[DFT-LDA] hafnium indium carbide MAX phase, neutral In vacancy, cell size N_atoms = 32: mean density of states in a window of roughly ±0.4 eV centred on EF = 0.370 states/eV per atom
[GGA-PBE] MoSi₆W₂ (space group C222, No. 21): K0 = 216 GPa
[PBE+D3(BJ)] ordered Hf₀.₅Zr₀.₅S₂ (space group C2/m, No. 12), sheet, layer count 1: calculated band gap = 1.1 eV
[GGA-PBE] CdGa₂PdSr (space group P4/nmm, No. 129), (1 0 0) slab, 4.4 Å thin film: electron work function = 3.1 eV
[DFT-LDA] TaTe₄W (space group P6̄m2, No. 187), I atom occupying a Te lattice site (next to 3 W), 25% I-doped: mean density of states in a window of roughly ±0.4 eV centred on EF = 0.830 states/eV per atom
[GGA-PBE] α-molybdenum disilicide, (0 0 1) slab, 3.9 Å thin film: electron work function = 4.4 eV [expt.: MoSi2 (I4/mmm): work function = 4.73 eV]
[HSEsol] Li₇O₆Ta (space group R3, No. 146), Ni atom occupying a Li lattice site (site 3 of 3), 14.3% Ni-doped (remark: doubtful): calculated maximum gap around the Fermi energy = 3.313 eV
[GGA-PBE] C₅Hf₂Nb₄ (space group C2, No. 5): average distance between C and its 6 nearest neighbours = 2.247 Å